Task: estimate the r²SCAN result for rhombohedral YSbO3 (R3m, rhombohedral) (keeping the InSbO3 lattice).
Answer: calculated Eg 3.80 eV

Task: estimate the MS-B86bl result for YSc2InN (P4/mmm).
Answer: calculated Eg 0.00 eV